First-principles data

DFT (r2SCAN) run on amorphous InGaZnO4 (cooled at 3 K/ps), O atom (of a hydroxyl; neighbours Zn at 2.07 Å (which has 4 O), In at 2.22 Å (6 O), In at 2.29 Å (6 O); H at 0.975 Å; 0.97 Å from the defect) at interstitial H (charge -1; as a hydroxyl; nearest metals Zn at 2.3 Å, Zn at 2.5 Å, In at 2.6 Å, In at 2.6 Å and Ga at 3.0 Å) (remark: not checked against measurements; a learned potential made the glass; it may ionize in a larger cell; metals trap two of the electrons, and in HSE06 such forms are almost never as stable as charge +1; without the cell's charged background, about 0.2 eV higher per unit of positive charge; with the core hole its sign may differ) finished: O 1s binding energy shift in the initial-state approximation, relative to the O mean in the pristine film = 1.36 eV, change in the atom's initial-state O 1s binding energy on introducing the defect = 1.61 eV
DFT (r2SCAN) run on amorphous In-Ga-Zn-O (In:Ga:Zn = 2:1:2), O atom (bonded to 1 In, 1 Ga and 1 Zn; to 1 In, 2 Ga and 1 Zn without the defect; 1.58 Å from the defect) at an O vacancy holding two H (charge +2; as one H on metal and a hydroxyl; the missing O was bonded to 2 In, 1 Ga and 1 Zn; nearest metals Zn at 1.9 Å, In at 2.2 Å, Ga at 2.4 Å, In at 2.6 Å and Zn at 3.2 Å) (remark: not checked against measurements; a learned potential made the glass; without the cell's charged background, about 0.2 eV higher per unit of positive charge; with the core hole its sign may differ) finished: O 1s binding energy shift in the initial-state approximation, relative to the O mean in the pristine film = -0.01 eV, change in the atom's initial-state O 1s binding energy on introducing the defect = -0.20 eV
DFT (r2SCAN) run on amorphous In-Zn oxide (In:Zn = 5:1), O atom (bonded to 3 In and 1 Zn; 3.06 Å from the defect) at interstitial H (charge -1; as a hydroxyl; nearest metals Zn at 2.4 Å, Zn at 2.5 Å, In at 2.7 Å, In at 2.7 Å and In at 3.5 Å) (remark: not checked against measurements; a learned potential made the glass; it may ionize in a larger cell; metals trap two of the electrons, and in HSE06 such forms are almost never as stable as charge +1; includes a lasting rearrangement of the glass; without the cell's charged background, about 0.2 eV higher per unit of positive charge; with the core hole its sign may differ) finished: O 1s binding energy shift in the initial-state approximation, relative to the O mean in the pristine film = 0.17 eV, change in the atom's initial-state O 1s binding energy on introducing the defect = 0.06 eV
DFT (r2SCAN) run on amorphous In-Ga-Zn-O (In:Ga:Zn = 1:2:1), O atom (bonded to 3 Zn; 3.12 Å from the defect) at an O vacancy (charge 0; the missing O was bonded to 1 In, 2 Ga and 1 Zn; nearest metals Ga at 1.6 Å, In at 1.6 Å, Zn at 1.9 Å, Ga at 3.2 Å and Ga at 3.2 Å) (remark: not checked against measurements; a learned potential made the glass; includes a lasting rearrangement of the glass; with the core hole its sign may differ) finished: O 1s binding energy shift in the initial-state approximation, relative to the O mean in the pristine film = -0.63 eV, change in the atom's initial-state O 1s binding energy on introducing the defect = 0.09 eV
DFT (r2SCAN) run on In-Ga-O in the amorphous phase (In:Ga at. ratio 2:1), O atom (bonded to 3 In; to 3 In and 1 Ga without the defect; 3.95 Å from the defect) at an O vacancy (charge 0; the missing O was bonded to 3 In and 1 Ga; nearest metals In at 1.7 Å, In at 2.0 Å, Ga at 2.2 Å, In at 2.7 Å and Ga at 3.3 Å) (remark: not checked against measurements; a learned potential made the glass; includes a lasting rearrangement of the glass; with the core hole its sign may differ) finished: O 1s binding energy shift in the initial-state approximation, relative to the O mean in the pristine film = -0.06 eV, change in the atom's initial-state O 1s binding energy on introducing the defect = 0.07 eV
DFT (r2SCAN) run on amorphous Ga-Zn oxide (Ga:Zn = 1:1), O atom (bonded to 1 Ga and 2 Zn; 2.57 Å from the defect) at an O vacancy (charge 0; the missing O was bonded to 2 Ga and 2 Zn; nearest metals Ga at 1.4 Å, Ga at 1.6 Å, Zn at 2.3 Å, Zn at 2.8 Å and Zn at 2.9 Å) (remark: not checked against measurements; a learned potential made the glass; with the core hole its sign may differ) finished: O 1s binding energy shift in the initial-state approximation, relative to the O mean in the pristine film = 0.03 eV, change in the atom's initial-state O 1s binding energy on introducing the defect = 0.16 eV
DFT (r2SCAN) run on amorphous In-Ga-Zn oxide (In:Ga:Zn = 2:2:1), O atom (of a hydroxyl; neighbours In at 2.22 Å (which has 5 O), In at 2.28 Å (6 O), In at 2.42 Å (5 O); H at 0.973 Å; 0.97 Å from the defect) at interstitial H (charge +1; as a hydroxyl; nearest metals In at 2.6 Å, In at 2.8 Å, In at 2.9 Å, In at 3.0 Å and Ga at 3.1 Å) (remark: not checked against measurements; a learned potential made the glass; without the cell's charged background, about 0.2 eV higher per unit of positive charge; with the core hole its sign may differ) finished: O 1s binding energy shift in the initial-state approximation, relative to the O mean in the pristine film = 0.97 eV, change in the atom's initial-state O 1s binding energy on introducing the defect = 1.30 eV
DFT (r2SCAN) run on In-Ga-O in the amorphous phase (In:Ga at. ratio 1:2), O atom (bonded to 2 In and 2 Ga; 3.51 Å from the defect) at interstitial H (charge -1; as a hydroxyl; nearest metals In at 2.4 Å, In at 2.7 Å, In at 2.7 Å, In at 2.8 Å and In at 3.0 Å) (remark: not checked against measurements; a learned potential made the glass; it may ionize in a larger cell; metals trap two of the electrons, and in HSE06 such forms are almost never as stable as charge +1; includes a lasting rearrangement of the glass; without the cell's charged background, about 0.2 eV higher per unit of positive charge; with the core hole its sign may differ) finished: O 1s binding energy shift in the initial-state approximation, relative to the O mean in the pristine film = 0.42 eV, change in the atom's initial-state O 1s binding energy on introducing the defect = 0.09 eV
DFT (r2SCAN) run on amorphous In-Ga-Zn oxide (In:Ga:Zn = 4:1:1), O atom (of a hydroxyl; neighbours Zn at 2.02 Å (which has 4 O), In at 2.25 Å (5 O), In at 2.40 Å (5 O); H at 0.992 Å; 0.99 Å from the defect) at interstitial H (charge +1; as a hydroxyl; nearest metals Zn at 2.5 Å, In at 2.6 Å, Ga at 2.6 Å, In at 2.7 Å and In at 3.0 Å) (remark: not checked against measurements; a learned potential made the glass; without the cell's charged background, about 0.2 eV higher per unit of positive charge; with the core hole its sign may differ) finished: O 1s binding energy shift in the initial-state approximation, relative to the O mean in the pristine film = 0.88 eV, change in the atom's initial-state O 1s binding energy on introducing the defect = 0.85 eV
DFT (r2SCAN) run on amorphous In-Ga-Zn-O (In:Ga:Zn = 2:1:1), O atom (bonded to 2 In and 1 Ga; 3.53 Å from the defect) at an O vacancy holding one H (charge -1; as H on metal; the missing O was bonded to 4 In; nearest metals In at 1.9 Å, In at 2.4 Å, In at 2.7 Å, In at 2.9 Å and In at 3.5 Å) (remark: not checked against measurements; a learned potential made the glass; it may ionize in a larger cell; metals trap two of the electrons, and in HSE06 such forms are almost never as stable as charge +1; without the cell's charged background, about 0.2 eV higher per unit of positive charge; with the core hole its sign may differ) finished: O 1s binding energy shift in the initial-state approximation, relative to the O mean in the pristine film = -0.09 eV, change in the atom's initial-state O 1s binding energy on introducing the defect = 0.11 eV
DFT (r2SCAN) run on amorphous In-Ga-Zn-O (In:Ga:Zn = 1:1:2), O atom (neighbours Ga at 1.80 Å (which has 4 O), Zn at 1.87 Å (4 O), Zn at 1.96 Å (3 O); 2.47 Å from the defect) at an O vacancy holding one H (charge +1; as H on metal; the missing O was bonded to 1 In, 1 Ga and 2 Zn; nearest metals In at 2.0 Å, Zn at 2.3 Å, Zn at 2.4 Å, Ga at 2.7 Å and Zn at 3.5 Å) (remark: not checked against measurements; a learned potential made the glass; includes a lasting rearrangement of the glass; without the cell's charged background, about 0.2 eV higher per unit of positive charge; with the core hole its sign may differ) finished: O 1s binding energy shift in the initial-state approximation, relative to the O mean in the pristine film = 0.22 eV, change in the atom's initial-state O 1s binding energy on introducing the defect = -0.58 eV
DFT (r2SCAN) run on amorphous In-Ga-Zn-O (In:Ga:Zn = 2:1:3), O atom (bonded to 2 In and 1 Ga; 3.78 Å from the defect) at interstitial H (charge +1; as a hydroxyl; nearest metals Zn at 2.5 Å, In at 2.7 Å, In at 2.7 Å, In at 2.7 Å and Zn at 2.9 Å) (remark: not checked against measurements; a learned potential made the glass; includes a lasting rearrangement of the glass; without the cell's charged background, about 0.2 eV higher per unit of positive charge; with the core hole its sign may differ) finished: O 1s binding energy shift in the initial-state approximation, relative to the O mean in the pristine film = 0.05 eV, change in the atom's initial-state O 1s binding energy on introducing the defect = 0.00 eV
DFT (r2SCAN) run on amorphous In-Ga-Zn-O (In:Ga:Zn = 1:3:6), O atom (bonded to 4 Zn; 2.27 Å from the defect) at interstitial H (charge -1; as a hydroxyl; nearest metals Ga at 2.3 Å, Zn at 2.4 Å, Zn at 2.5 Å, Zn at 2.6 Å and Zn at 2.6 Å) (remark: not checked against measurements; a learned potential made the glass; metals trap two of the electrons, and in HSE06 such forms are almost never as stable as charge +1; includes a lasting rearrangement of the glass; without the cell's charged background, about 0.2 eV higher per unit of positive charge; with the core hole its sign may differ) finished: O 1s binding energy shift in the initial-state approximation, relative to the O mean in the pristine film = -0.44 eV, change in the atom's initial-state O 1s binding energy on introducing the defect = -0.49 eV
DFT (r2SCAN) run on amorphous In-Ga oxide (In:Ga = 1:1), O atom (neighbours In at 2.04 Å (which has 6 O), In at 2.14 Å (5 O), In at 2.15 Å (7 O); 3.4 Å from the defect) at an O vacancy (charge 0; the missing O was bonded to 1 In and 2 Ga; nearest metals Ga at 1.4 Å, Ga at 1.6 Å, In at 2.6 Å, In at 3.8 Å and In at 3.9 Å) (remark: not checked against measurements; a learned potential made the glass; with the core hole its sign may differ) finished: O 1s binding energy shift in the initial-state approximation, relative to the O mean in the pristine film = -0.39 eV, change in the atom's initial-state O 1s binding energy on introducing the defect = -0.44 eV
DFT (r2SCAN) run on amorphous In-Ga-Zn-O (In:Ga:Zn = 3:1:2), O atom (bonded to 2 In and 1 Zn; to 3 In and 1 Zn without the defect; 2.63 Å from the defect) at an O vacancy holding one H (charge -1; as H on metal; the missing O was bonded to 2 In and 2 Zn; nearest metals In at 1.3 Å, In at 1.7 Å, In at 2.8 Å, Zn at 3.8 Å and Ga at 3.8 Å) (remark: not checked against measurements; a learned potential made the glass; metals trap two of the electrons, and in HSE06 such forms are almost never as stable as charge +1; without the cell's charged background, about 0.2 eV higher per unit of positive charge; with the core hole its sign may differ) finished: O 1s binding energy shift in the initial-state approximation, relative to the O mean in the pristine film = -0.54 eV, change in the atom's initial-state O 1s binding energy on introducing the defect = -0.59 eV
DFT (r2SCAN) run on amorphous In-Ga-Zn-O (In:Ga:Zn = 3:1:1), O atom (bonded to 3 Ga; 2.84 Å from the defect) at an O vacancy (charge +2; the missing O was bonded to 2 In and 2 Zn; nearest metals Zn at 2.2 Å, Zn at 2.7 Å, In at 2.9 Å, Ga at 3.1 Å and Ga at 3.1 Å) (remark: not checked against measurements; a learned potential made the glass; without the cell's charged background, about 0.2 eV higher per unit of positive charge; with the core hole its sign may differ) finished: O 1s binding energy shift in the initial-state approximation, relative to the O mean in the pristine film = 0.82 eV, change in the atom's initial-state O 1s binding energy on introducing the defect = 0.09 eV